Task: estimate the rev-vdW-DF2 result for InNb6Sn (Pm-3) (remark: doubtful: the cell and its end members may not have kept one structure).
Answer: energy of mixing from Nb3Sn and Nb3In in the Pm-3n structure 2.500 meV/atom